First-principles data

formula & symmetry & case & method & remark & result \\
\hline
PdNi4S8 & F-43m & (001) surface, 14.2 Å film & r²SCAN & - & DOS near E$_{F}$ (about ±0.2 eV) 0.490 states/eV per atom \\
tetragonal Bi$_{2}$SnBa$_{2}$ & P4/mbm, No. 127 & (100) slab, film 12.6 angstroms in thickness & LDA & doubtful & DOS near E$_{F}$ (about ±0.2 eV) 0.379 states/eV per atom \\
Ir2NiO6 & P42/mnm & (001) surface, 18.5 Å film & r²SCAN & - & DOS near E$_{F}$ (about ±0.2 eV) 0.345 states/eV per atom; spin polarization around the Fermi energy 30.11 %; maximum local spin moment 1.543 μ_B \\
rhombohedral Al$_{2}$CoTi & R$\bar{3}$m, No. 166 & (11$\bar{2}$0) slab, film 4.1 angstroms in thickness & HSE06 & - & DOS near E$_{F}$ (about ±0.2 eV) 0.378 states/eV per atom; spin polarization around the Fermi energy -14.90 %; maximum local spin moment 1.884 μ_B \\
orthorhombic Co$_{2}$IrW & Cmcm, No. 63 & (010) slab, film 8.9 angstroms in thickness & HSE06 & - & DOS near E$_{F}$ (about ±0.2 eV) 0.420 states/eV per atom; spin polarization around the Fermi energy -19.08 %; maximum local spin moment 1.854 μ_B \\
tetragonal GaAuSr$_{4}$ & P4/mmm, No. 123 & (101) slab, film 11.1 angstroms in thickness & r²SCAN & - & DOS near E$_{F}$ (about ±0.2 eV) 1.010 states/eV per atom \\
hexagonal Ga$_{4}$YbMg & P$\bar{6}$m2, No. 187 & - & r2SCAN+SOC & - & DOS near E$_{F}$ (about ±0.2 eV) 0.881 states/eV per atom \\
Y6Rh5Ga & Immm & (001) surface, 7.2 Å film & r2SCAN+rVV10 & - & DOS near E$_{F}$ (about ±0.2 eV) 0.668 states/eV per atom \\
Ir2ZnAl & Fm-3m & - & HISS+SOC & - & DOS near E$_{F}$ (about ±0.2 eV) 0.176 states/eV per atom; average electron speed at the Fermi level 12.35 10⁵ m/s \\
MgPt2Zn2Ga2 & R-3m & (11-20) surface, 6.5 Å film & GGA-PBEsol & - & DOS near E$_{F}$ (about ±0.2 eV) 0.418 states/eV per atom \\
trigonal Nb$_{2}$Ta$_{2}$CN & P3m1, No. 156 & (11$\bar{2}$0) slab, film 7.8 angstroms in thickness & r2SCAN+rVV10 & - & DOS near E$_{F}$ (about ±0.2 eV) 0.676 states/eV per atom \\
tetragonal WTa$_{5}$ & P4/mmm, No. 123 & (110) slab, film 6.9 angstroms in thickness & r2SCAN+SOC & - & DOS near E$_{F}$ (about ±0.2 eV) 1.186 states/eV per atom \\